Computed values

CsRbGe₂Cl₆ (Pm)
functional: r2SCAN
mixing energy relative to RbGeCl₃ and CsGeCl₃ in the P21/m structure: 2.138 meV/atom